First-principles data

- HgSnAs2 in I-42d, no. 122: DFT-r2SCAN c44 35.18 GPa, Poisson's ratio (Hill) 0.299, polycrystalline longitudinal elastic wave velocity v_l 3.613 km s⁻¹, polycrystalline transverse sound velocity 1.934 km s⁻¹, Debye temperature from elastic constants 210.5 K
- HfTaNbC3 in Imm2, no. 44, uniaxial strain ∥ [100]: -1%: DFT-r2SCAN (remark: without LO-TO splitting) ω_max(Γ) 654 cm^-1
- SrAl2Si2O8 in P-3, on the lattice of BaAl2Si2O8: DFT-HSE06 calculated E_g 6.46 eV
- L12 TiCo3 in Pm-3m: PBEsol+DMFT largest paramagnetic-state d-shell local moment at long times 0.368 Bohr magnetons, largest instantaneous d-electron local moment 1.616 Bohr magnetons, m*/m_band 1.684
- LaAuO2 in R-3m, no. 166, (0001) plane strained biaxially by +1.5%, remaining dimensions unchanged: DFT-HSE06 calculated E_g 3.70 eV
- CsNaC2 in Pmmn, no. 59: DD-RSH-CAM calculated E_g 6.40 eV
- Hg4SeTe3 in Pmm2, no. 25: Stillinger-Weber (force field) volume per atom 32.2 Å³ per atom
- Ti2TaCu3 in Pmmm, no. 47: HSE12s (remark: doubtful: it relaxed to a cell whose proportions differ from the given one's by over 8%) calculated E_g 0.00 eV
- PbSi3CGe3 in R3m, no. 160: DFT-r2SCAN (remark: without LO-TO splitting) ω_max(Γ) 738 cm^-1
- NbCo4Al5 in P4/mmm, no. 123: DFT-PBEsol N(E) within ~0.2 eV of E_F 0.531 states/eV per atom, G_H 111.1 GPa, E_Hill 277.1 GPa, c11 310.0 GPa, c12 116.8 GPa, c13 130.5 GPa
- LuIn2GaN4 in P3m1, no. 156: MS0 electron effective mass m* 0.12 m_0
- MgHgS2 in Pmn21: M06-SX calculated E_g 2.05 eV
- AlTaO4 in I41/a: DFT-PBEsol lowest Γ-point phonon frequency excluding acoustic modes (imaginary reported as negative) 166.5 cm^-1, ε_∞ (isotropic average) 5.071, polarization-averaged long-wavelength refractive index 2.252, birefringence (n_e − n_o) 0.016
- ScAlIn in F-43m, no. 216: DFT-r2SCAN electron-phonon resistivity at 300 K 30.7 micro-ohm cm
- Ti5Pd in Cmmm, no. 65, uniaxial strain ∥ [100]: +1%: DFT-r2SCAN N(E) within ~0.2 eV of E_F 1.267 states/eV per atom, energy relative to the unstrained structure 0.539 meV atom⁻¹, stress along the uniaxial loading direction (positive for tension) 0.950 GPa
- SnGe2N4 in Imma, no. 74, (010)-plane biaxial strain: +0.5%: PET-OMat-S (machine-learned potential) volume per atom 11.5 Å³ per atom
- Cu3TaSe2STe in Cm, no. 8: DFT-HSE06 calculated E_g 2.20 eV
- CuZnHgBSe4 in I-4, no. 82: DFT-r2SCAN calculated E_g 0.52 eV
- GaTaO4 (gallium tantalate) in Cmmm, no. 65: RS-DDH calculated direct band gap 4.036 eV
- AgAlS2 (silver aluminium sulfide) in C2, no. 5: PET-OMAD-S (machine-learned potential) formation energy from the elements -0.68 eV/atom
- Ta2RuAl in Immm, on the lattice of Mo2RuAl: MS0 N(E) within ~0.2 eV of E_F 0.598 states/eV per atom, average Fermi velocity 4.350 10⁵ m/s
- ZrFe4Au in F-43m, no. 216, (001)-plane biaxial strain: -1.5%: BEEF-vdW volume per atom 14.0 Å³ per atom
- Mg3STe2 in P-3m1, no. 164: DFT-PBEsol c13 33.28 GPa, c33 102.9 GPa, c44 38.14 GPa, Poisson's ratio (Hill) 0.239, polycrystalline longitudinal elastic wave velocity v_l 4.894 km s⁻¹, polycrystalline transverse sound velocity 2.865 km s⁻¹
- LaAgSi2 in Cmcm, no. 63: DFT (LDA) N(E) within ~0.2 eV of E_F 0.292 states/eV per atom